Calculated properties

Compound & Case & Theory & Remark & XPS chemical shift of Hf 4f7/2 from the substrate component [eV] \\
\hline
fluorinated monoclinic HfO₂(001) with 7.6 × 10¹⁴ bridging F atoms/cm² & surface Hf atom (bonded to 4 O and 2 F, and to F of the adsorbate; 1.1 Å below the adsorbate-free surface's top heavy atom) beside intact adsorbed CF4, surface concentration Γ = 0.95 nm⁻² & HSE06 ΔSCF on r2SCAN+rVV10 geometries & its lab check passed, but had no case like this; one of several forms of this termination; the surface is metastable, as it has a lower form; less sure for a transition metal in a compound & 0.24 \\